Calculated properties

| formula | case | theory | remark | result |
|---|---|---|---|---|
| bare ruthenium(0001) | reaction Ir(MeCp)(chd) → C12H14Ir* + H* (by C-H scission; Ir(MeCp)(chd) = (1,3-cyclohexadiene)(methylcyclopentadienyl)iridium), 1.01 nm² cell, gas at 10 Pa | transition-state theory on optB88-vdW//r²SCAN+rVV10 | r2SCAN+rVV10 missed its lab check on sticking probabilities; a higher saddle may lie on the way; crowded by its periodic images; the adsorbed molecule has a nearly broken bond; with estimated vibrations | Arrhenius activation energy Ea with the adsorbed state as initial state, T = 250 °C 0.97 eV; log10 of the forward rate constant from the adsorbed state (s⁻¹) at 250 °C 4.9 |
| bare molybdenum(110) | reaction Mo(CO)6 → Mo(CO)5* + CO* at a full inhibitor layer of 3-hexyne (bound by hexyne → C6H9* + ½ H2; 3.3 per nm²), 1.54 nm² cell | optB88-vdW//r²SCAN+rVV10 | not checked against measurements | reaction energy from the separated reactants to the adsorbed products -0.78 eV |
| chlorinated monoclinic HfO2(-111), with 2.3 terminal Cl and 6.9 bridging Cl per nm² | reaction Cl* + Hf(MeCp)2Me(OMe) → Me* + Hf(MeCp)2Cl(OMe) (Hf(MeCp)2Me(OMe) = methoxo(methyl)bis(methylcyclopentadienyl)hafnium), 1.31 nm² cell | ωB97M-V//r²SCAN+rVV10 | not checked against measurements; includes the strain of a crowded layer | reaction energy from the separated reactants to the adsorbed products -0.69 eV; ΔE_rxn (separated reactants → separated products) 0.11 eV; desorption energy of the gaseous by-product 0.80 eV |
| rutile SnO2(110), hydroxylated (terminal OH: 4.7 nm⁻², bridging OH: 4.7 nm⁻²) | reaction O-H* + HfCl4 → O-HfCl3* + HCl, 1.29 nm² cell, gas at 10 Pa | transition-state theory on optB88-vdW//r²SCAN+rVV10 | r2SCAN+rVV10 missed its lab check on sticking probabilities; sensitive to the slab's thickness | log10(r_net / s⁻¹) per site at 150 °C, competing reactions neglected 3.4; log10(r_net / s⁻¹) per site at 250 °C, competing reactions neglected 4.1; log10(r_net / s⁻¹) per site at 350 °C, competing reactions neglected 4.1; log10(r_net / s⁻¹) per site at 450 °C, competing reactions neglected 4.0 |
| methylated amorphous SiO2 (a model of SiOCH), with 2.8 Si-CH3 and 1.4 OH per nm² | reaction CCTBA → Co2(CO)5(C6H10)* + CO (CCTBA = dicobalt hexacarbonyl tert-butylacetylene), 1.45 nm² cell, gas at 10 Pa | transition-state theory on optB88-vdW//r²SCAN+rVV10 | r2SCAN+rVV10 missed its lab check on sticking probabilities; from a constrained structure, not a true saddle; one patch of a glass that a learned potential made; the slab may have a lower form; with estimated vibrations | Arrhenius activation energy Ea with the adsorbed state as initial state, T = 250 °C 1.49 eV; log10 of the forward rate constant from the adsorbed state (s⁻¹) at 250 °C -2.9; log10 of the reaction probability per surface collision at 250 °C -13.1 |
| bare Cu(111) | reaction Ru(PhEt)(Et-chd) → Ru(Et-chd)* + PhEt* (Ru(PhEt)(Et-chd) = (1-ethyl-1,4-cyclohexadiene)(ethylbenzene)ruthenium) at a full inhibitor layer of acetylacetone (enol) (bound by Hacac → C5H7O2* + ½ H2; 2.7 per nm²), less one molecule per cell,, 1.48 nm² cell | r²SCAN+rVV10 | not checked against measurements; the inhibitors move aside, over an unknown barrier | reaction energy from the separated reactants to the adsorbed products -0.92 eV |
| bare tungsten(110) | HfCl4 adsorbed on a full inhibitor layer of 1,2-ethanedithiol (bound by ethanedithiol → C2H5S2* + ½ H2; 3.4 per nm²), less one molecule per cell,, 1.48 nm² cell, gas at 10 Pa | transition-state theory on r²SCAN+rVV10 | not checked against measurements; with estimated vibrations | log10(θ) at adsorption-desorption equilibrium for the intact molecule, 250 °C, reactions ignored 0.0 |
| bare TiN(100) | reaction C2H5S* → C2H5* + S* at a full inhibitor layer of diethyl sulfide (bound by Et2S → C2H5S* + C2H5*; 2.2 per nm²), 1.78 nm² cell | r²SCAN+rVV10 | this method missed its lab check on layers' densities and losses; the reference surface relaxed to a lower form | reaction barrier 1.59 eV |
| amorphous Al2O3 with 7.2 OH per nm² | reaction O-[C6H12BO2]* + MoO2Cl2 → O-MoOCl2(O[C6H12BO2])* at a full inhibitor layer of pinacolborane (bound by HBpin + H* → BC6H12O2* + H2; 2.7 per nm²), less one molecule per cell,, 1.11 nm² cell, gas at 10 Pa | transition-state theory on rev-vdW-DF2//r²SCAN+rVV10 | not checked against measurements; one patch of a glass that a learned potential made; the slab has a lower form; with estimated vibrations | log10 of the forward rate constant from the adsorbed state (s⁻¹) at 400 °C -1.8 |
| Si0.5Ge0.5(100) surface in which each Si–Ge dimer has OH on Si and H on Ge, with the OH alternating between the two sides of the row | reaction MoOCl4 → MoOCl3* + Cl* (opening one of the surface's Si-Ge bonds), 1.22 nm² cell | HSE06-D3(BJ)//r²SCAN+rVV10 | r2SCAN+rVV10 missed its lab check on barriers; a lower path may exist; one random arrangement of the alloy; the saddle covers only part of the step; the saddle may be that of another motion | ETS relative to the separated reactants -0.94 eV |
| Si(100)-(2×1), with one Cl on each dimer atom versus amorphous SiO2 with 4.1 OH per nm² | initial uptake of RuO4 with no inhibitor, precursor at 10 Pa | transition-state theory on rev-vdW-DF2//r²SCAN+rVV10 (no better than guessing on published processes) | this method missed its lab check on sticking probabilities; first steps on ideal surfaces, not a film's selectivity; one patch of a glass that a learned potential made; the limits are for a further step that takes 1 s or no time; the slab has a lower form; this approach missed its lab check on selectivity; uptake on Cl-terminated Si may be too high | log10 relative uptake rate (Cl-terminated Si vs. SiO2, 150 °C, lower limit) 12.2; log10 relative uptake rate (Cl-terminated Si vs. SiO2, 250 °C, lower limit) 10.7; log10 relative uptake rate (Cl-terminated Si vs. SiO2, 350 °C, lower limit) 9.6; upper bound on log10 of the ratio of the uptake rate on Cl-terminated Si to that on SiO2 at 150 °C 24.7; upper bound on log10 of the ratio of the uptake rate on Cl-terminated Si to that on SiO2 at 250 °C 23.1; upper bound on log10 of the ratio of the uptake rate on Cl-terminated Si to that on SiO2 at 350 °C 21.9 |
| a-MoO3 with 4.1 OH/nm² (Mo native oxide model) | reaction [C5H4N]H* + Ru(EtCp)2 → [C5H4N]Ru(EtCp)* + EtCpH (Ru(EtCp)2 = bis(ethylcyclopentadienyl)ruthenium) at a full inhibitor layer of pyridine (bound by pyridine → C5H4N* + H*; 2.0 per nm²), 1.46 nm² cell, gas at 10 Pa | transition-state theory on optB88-vdW//r²SCAN+rVV10 | not checked against measurements; a structure isn't fully relaxed; from a constrained structure, not a true saddle; its electronic state is in doubt; one patch of a glass that a learned potential made; the separated products may be too high; with estimated vibrations | log10(r_net / s⁻¹) per site at 150 °C, competing reactions neglected -22.7; log10(r_net / s⁻¹) per site at 250 °C, competing reactions neglected -17.9; log10(r_net / s⁻¹) per site at 350 °C, competing reactions neglected -15.0 |